[HSE06 on r2SCAN geometries] amorphous In-Ga-Zn oxide (In:Ga:Zn = 5:1:6), O atom (bonded to 2 In and 1 Ga; to 3 In and 1 Ga without the defect; 2.59 Å from the defect) at an O vacancy (charge +2; the missing O was bonded to 2 In and 1 Ga; nearest metals Ga at 1.8 Å, In at 2.4 Å, In at 2.6 Å, Zn at 3.2 Å and In at 3.5 Å) (remark: such values missed their lab check; a learned potential made the glass): C_Q(¹⁷O) = -5.82 MHz
[LAK on r2SCAN geometries] amorphous In-Ga-Zn oxide (In:Ga:Zn = 3:2:1), O atom (neighbours Ga at 1.81 Å (which has 4 O), Zn at 1.94 Å (3 O), In at 2.09 Å (5 O); 2.86 Å from the defect) at an O vacancy (charge 0; the missing O was bonded to 1 Ga and 3 Zn; nearest metals Zn at 1.6 Å, Ga at 1.7 Å, Zn at 2.3 Å, Zn at 2.5 Å and In at 3.2 Å) (remark: such values missed their lab check; a learned potential made the glass): C_Q(¹⁷O) = 4.36 MHz, electric field gradient asymmetry parameter = 0.40
[LAK on r2SCAN geometries] amorphous InGaO_x (In/Ga = 1/1), O atom (bonded to 1 In and 3 Ga; 3.84 Å from the defect) at an O vacancy (charge +2; the missing O was bonded to 4 In; nearest metals In at 2.1 Å, In at 2.2 Å, In at 2.2 Å, In at 2.2 Å and Ga at 3.4 Å) (remark: such values missed their lab check; a learned potential made the glass): C_Q(¹⁷O) = -2.33 MHz
[HSE06 on r2SCAN geometries] amorphous InGaO_x (In/Ga = 1/2), O atom (bonded to 1 In and 2 Ga at 1.84 to 2.30 Å), defect-free, quenched sample 6 (remark: such values missed their lab check; a learned potential made the glass): C_Q(¹⁷O) = 4.81 MHz
[LAK on r2SCAN geometries] In-Ga-Zn oxide (amorphous, 2:1:3 metal atomic ratio), O atom (neighbours Ga at 1.84 Å (which has 5 O), Zn at 1.88 Å (4 O), Zn at 1.94 Å (4 O); 2.76 Å from the defect) at an O vacancy holding one H (charge +1; as H on metal; the missing O was bonded to 1 In, 1 Ga and 1 Zn; nearest metals Zn at 1.9 Å, In at 2.2 Å, In at 3.0 Å, Zn at 3.1 Å and Zn at 3.1 Å) (remark: such values missed their lab check; a learned potential made the glass; includes a lasting rearrangement of the glass): C_Q(¹⁷O) = 2.28 MHz, electric field gradient asymmetry parameter = 0.33
[r2SCAN] In-Ga-Zn oxide (amorphous, 2:3:1 metal atomic ratio), O atom (bonded to 3 In; to 4 In without the defect; 2.56 Å from the defect) at an O vacancy holding two H (charge 0; as two H on metals; the missing O was bonded to 1 In and 2 Ga; nearest metals In at 1.9 Å, Ga at 2.0 Å, Ga at 2.5 Å, Ga at 3.2 Å and Ga at 3.6 Å) (remark: such values missed their lab check; a learned potential made the glass; includes a lasting rearrangement of the glass): C_Q(¹⁷O) = 2.66 MHz, electric field gradient asymmetry parameter = 0.35
[HSE06 on r2SCAN geometries] amorphous InGaO_x (In/Ga = 2/1), O atom (bonded to 2 In and 2 Ga; 3.41 Å from the defect) at an O vacancy (charge 0; the missing O was bonded to 4 In; nearest metals In at 1.7 Å, In at 1.9 Å, In at 2.3 Å, In at 2.4 Å and Ga at 3.5 Å) (remark: such values missed their lab check; a learned potential made the glass; it may ionize in a larger cell; the sign means little, as η is near 1): C_Q(¹⁷O) = 3.53 MHz
[r2SCAN] In-Ga-Zn oxide (amorphous, 4:1:1 metal atomic ratio), O atom (bonded to 1 In, 1 Ga and 1 Zn; to 2 In, 1 Ga and 1 Zn without the defect; 1.93 Å from the defect) at an O vacancy with one H 3.2 Å away (charge -1; as H on metal; the missing O was bonded to 2 In, 1 Ga and 1 Zn; the metals nearest to the vacant site are Ga at 1.5 Å, In at 1.9 Å, In at 2.1 Å, Ga at 3.7 Å and In at 3.8 Å) (remark: such values missed their lab check; a learned potential made the glass; it may ionize in a larger cell; metals trap two of the electrons, and in HSE06 such forms are almost never as stable as charge +1; includes a lasting rearrangement of the glass): C_Q(¹⁷O) = 5.76 MHz, electric field gradient asymmetry parameter = 0.55
[HSE06 on r2SCAN geometries] amorphous-phase Ga2O3, O atom (bonded to 3 Ga at 1.78 to 1.96 Å), defect-free, quenched sample 5 (remark: such values missed their lab check; a learned potential made the glass): C_Q(¹⁷O) = 5.02 MHz
[r2SCAN] amorphous InZnO_x (In/Zn = 1/3), O atom (bonded to 3 In and 1 Zn; 2.75 Å from the defect) at interstitial H (charge +1; as a hydroxyl; nearest metals Zn at 2.2 Å, Zn at 2.5 Å, In at 2.7 Å, In at 2.8 Å and Zn at 2.8 Å) (remark: such values missed their lab check; a learned potential made the glass): C_Q(¹⁷O) = 2.11 MHz, electric field gradient asymmetry parameter = 0.83
[LAK on r2SCAN geometries] amorphous Ga-Zn oxide (Ga:Zn = 1:2), O atom (bonded to 1 Ga and 3 Zn; 3.98 Å from the defect) at an O vacancy (charge +2; the missing O was bonded to 4 Zn; nearest metals Zn at 2.2 Å, Zn at 2.6 Å, Zn at 2.8 Å, Ga at 3.1 Å and Zn at 3.3 Å) (remark: such values missed their lab check; a learned potential made the glass; includes a lasting rearrangement of the glass): C_Q(¹⁷O) = -2.06 MHz
[HSE06 on r2SCAN geometries] In-Ga-Zn oxide (amorphous, 10:1:1 metal atomic ratio), O atom (bonded to 4 In; 3.28 Å from the defect) at interstitial H (charge -1; as H on metal; nearest metals Ga at 1.6 Å, In at 2.9 Å, In at 3.1 Å, Zn at 3.2 Å and In at 3.3 Å) (remark: such values missed their lab check; a learned potential made the glass; the structure isn't a minimum in HSE06; usually not the lowest form at this charge): C_Q(¹⁷O) = -2.87 MHz
[HSE06 on r2SCAN geometries] amorphous Ga-Zn oxide (Ga:Zn = 2:1), O atom (bonded to 3 Ga and 1 Zn; 2.96 Å from the defect) at an O vacancy with one H 2.0 Å away (charge -1; as H on metal; the missing O was bonded to 2 Ga and 2 Zn; the metals nearest to the vacant site are Ga at 1.5 Å, Zn at 1.6 Å, Ga at 2.0 Å, Zn at 2.7 Å and Zn at 2.8 Å) (remark: such values missed their lab check; a learned potential made the glass; metals trap two of the electrons): C_Q(¹⁷O) = -2.11 MHz
[HSE06 on r2SCAN geometries] amorphous In-Ga-Zn oxide (In:Ga:Zn = 1:3:6), O atom (bonded to 2 Ga and 1 Zn; 3.75 Å from the defect) at an O vacancy holding one H (charge +1; as H on metal; the missing O was bonded to 4 Zn; nearest metals Zn at 2.0 Å, Zn at 2.0 Å, Zn at 2.9 Å, Zn at 2.9 Å and Zn at 3.3 Å) (remark: such values missed their lab check; a learned potential made the glass): C_Q(¹⁷O) = 5.40 MHz
[HSE06 on r2SCAN geometries] amorphous In-Ga-Zn oxide (In:Ga:Zn = 1:4:1), O atom (bonded to 3 Ga at 1.88 to 2.00 Å), defect-free, quenched sample 3 (remark: such values missed their lab check; a learned potential made the glass): C_Q(¹⁷O) = 4.50 MHz
[r2SCAN] In-Ga-Zn oxide (amorphous, 3:1:2 metal atomic ratio), O atom (bonded to 2 In, 1 Ga and 1 Zn; 2.57 Å from the defect) at an O vacancy with one H 2.8 Å away (charge -1; as H on metal; the missing O was bonded to 2 In, 1 Ga and 1 Zn; the metals nearest to the vacant site are In at 1.5 Å, In at 2.1 Å, Zn at 2.2 Å, Ga at 2.2 Å and Ga at 3.4 Å) (remark: such values missed their lab check; a learned potential made the glass; metals trap two of the electrons, and in HSE06 such forms are almost never as stable as charge +1): C_Q(¹⁷O) = -2.53 MHz, electric field gradient asymmetry parameter = 0.35
[HSE06 on r2SCAN geometries] amorphous InZnO_x (In/Zn = 1/5), O atom (bonded to 4 Zn; 3.05 Å from the defect) at interstitial H (charge +1; as a hydroxyl; nearest metals Zn at 2.3 Å, Zn at 2.3 Å, Zn at 2.6 Å, Zn at 2.6 Å and Zn at 2.7 Å) (remark: such values missed their lab check; a learned potential made the glass): C_Q(¹⁷O) = -1.20 MHz
[r2SCAN] amorphous InZnO_x (In/Zn = 2/1), O atom (bonded to 3 In and 1 Zn at 2.00 to 2.30 Å), defect-free, quenched sample 8 (remark: such values missed their lab check; a learned potential made the glass): C_Q(¹⁷O) = 1.83 MHz, electric field gradient asymmetry parameter = 0.88
[r2SCAN] amorphous GaZnO_x (Ga/Zn = 1/1), O atom (bonded to 1 Ga and 2 Zn at 1.83 to 1.95 Å), defect-free, quenched sample 3 (remark: such values missed their lab check; a learned potential made the glass): C_Q(¹⁷O) = 5.83 MHz, electric field gradient asymmetry parameter = 0.39
[LAK on r2SCAN geometries] amorphous GaZnO_x (Ga/Zn = 5/1), O atom (bonded to 3 Ga; 3.02 Å from the defect) at an O vacancy holding one H (charge +1; as H on metal; the missing O was bonded to 2 Ga and 1 Zn; nearest metals Ga at 1.6 Å, Zn at 2.3 Å, Ga at 2.8 Å, Ga at 2.8 Å and Ga at 3.2 Å) (remark: such values missed their lab check; a learned potential made the glass): C_Q(¹⁷O) = 5.99 MHz
[r2SCAN] In-Ga-Zn oxide (amorphous, 1:3:2 metal atomic ratio), O atom (bonded to 2 Ga and 2 Zn; 3.48 Å from the defect) at interstitial H (charge -1; as a hydroxyl; nearest metals Zn at 2.4 Å, Ga at 2.4 Å, In at 2.7 Å, Zn at 2.8 Å and Zn at 2.8 Å) (remark: such values missed their lab check; a learned potential made the glass; metals trap two of the electrons, and in HSE06 such forms are almost never as stable as charge +1): C_Q(¹⁷O) = 3.02 MHz, electric field gradient asymmetry parameter = 0.11
[HSE06 on r2SCAN geometries] In-Ga-Zn oxide (amorphous, 1:1:2 metal atomic ratio), O atom (bonded to 1 In, 1 Ga and 1 Zn at 1.80 to 2.10 Å) (the higher in coupling of 2 such), defect-free, quenched sample 8 (remark: such values missed their lab check; a learned potential made the glass): C_Q(¹⁷O) = 4.92 MHz
[HSE06 on r2SCAN geometries] amorphous InGaO_x (In/Ga = 1/5), O atom (bonded to 3 Ga at 1.82 to 1.94 Å), defect-free, quenched sample 4 (remark: such values missed their lab check; a learned potential made the glass): C_Q(¹⁷O) = 4.44 MHz
[HSE06 on r2SCAN geometries] amorphous-phase In2O3, O atom (bonded to 4 In; 2.74 Å from the defect) at an O vacancy (charge 0; the missing O was bonded to 4 In; nearest metals In at 1.9 Å, In at 2.0 Å, In at 2.4 Å, In at 2.5 Å and In at 3.6 Å) (remark: such values missed their lab check; a learned potential made the glass; it may ionize in a larger cell; the sign means little, as η is near 1): C_Q(¹⁷O) = -1.84 MHz
[r2SCAN] In-Ga-Zn oxide (amorphous, 3:1:1 metal atomic ratio), O atom (bonded to 3 In and 1 Ga; 2.47 Å from the defect) at an O vacancy with one H 2.8 Å away (charge -1; as H on metal; the missing O was bonded to 3 In; the metals nearest to the vacant site are In at 1.6 Å, In at 1.8 Å, In at 2.3 Å, In at 3.2 Å and Ga at 3.6 Å) (remark: such values missed their lab check; a learned potential made the glass; it may ionize in a larger cell; metals trap two of the electrons, and in HSE06 such forms are almost never as stable as charge +1): C_Q(¹⁷O) = -2.13 MHz, electric field gradient asymmetry parameter = 0.14
[HSE06 on r2SCAN geometries] amorphous GaZnO_x (Ga/Zn = 1/5), O atom (bonded to 1 Ga and 3 Zn; 3.13 Å from the defect) at an O vacancy (charge +2; the missing O was bonded to 4 Zn; nearest metals Zn at 1.9 Å, Zn at 2.0 Å, Zn at 2.3 Å, Zn at 2.4 Å and Ga at 2.9 Å) (remark: such values missed their lab check; a learned potential made the glass): C_Q(¹⁷O) = -2.28 MHz
[r2SCAN] amorphous InGaO_x (In/Ga = 3/1), O atom (bonded to 4 In; to 3 In without the defect; 3.42 Å from the defect) at interstitial H (charge -1; as H on metal; nearest metals In at 1.9 Å, In at 1.9 Å, In at 2.4 Å, In at 3.1 Å and In at 3.2 Å) (remark: such values missed their lab check; a learned potential made the glass; usually not the lowest form at this charge): C_Q(¹⁷O) = 3.40 MHz, electric field gradient asymmetry parameter = 0.74
[r2SCAN] a-InGaZnO4 (cooling rate 270 K/ps), O atom (bonded to 2 In and 2 Zn; 3.48 Å from the defect) at interstitial H (charge +1; as a hydroxyl; nearest metals Zn at 2.6 Å, In at 2.6 Å, In at 2.7 Å, Zn at 2.9 Å and Ga at 3.2 Å) (remark: such values missed their lab check; a learned potential made the glass; includes a lasting rearrangement of the glass): C_Q(¹⁷O) = 2.95 MHz, electric field gradient asymmetry parameter = 0.57
[HSE06 on r2SCAN geometries] amorphous In-Ga-Zn oxide (In:Ga:Zn = 1:2:1), O atom (bonded to 1 In, 2 Ga and 1 Zn at 1.89 to 2.16 Å), defect-free, quenched sample 7 (remark: such values missed their lab check; a learned potential made the glass): C_Q(¹⁷O) = 2.50 MHz
[r2SCAN] In-Ga-Zn oxide (amorphous, 2:1:2 metal atomic ratio), O atom (bonded to 4 In; to 3 In without the defect; 3.16 Å from the defect) at an O vacancy with one H 2.9 Å away (charge -1; as H on metal; the missing O was bonded to 2 Ga and 1 Zn; the metals nearest to the vacant site are In at 2.1 Å, In at 2.1 Å, Zn at 2.2 Å, Zn at 3.3 Å and Ga at 3.4 Å) (remark: such values missed their lab check; a learned potential made the glass; it may ionize in a larger cell; metals trap two of the electrons, and in HSE06 such forms are almost never as stable as charge +1; includes a lasting rearrangement of the glass): C_Q(¹⁷O) = 3.00 MHz, electric field gradient asymmetry parameter = 0.32
[HSE06 on r2SCAN geometries] amorphous In-Zn oxide (In:Zn = 1:2), O atom (bonded to 2 In and 2 Zn; 3.88 Å from the defect) at an O vacancy holding one H (charge -1; as H on metal; the missing O was bonded to 2 In and 2 Zn; nearest metals Zn at 1.9 Å, In at 2.1 Å, In at 2.3 Å, Zn at 2.7 Å and Zn at 3.2 Å) (remark: such values missed their lab check; a learned potential made the glass; it may ionize in a larger cell; metals trap two of the electrons, and in HSE06 such forms are almost never as stable as charge +1): C_Q(¹⁷O) = 1.55 MHz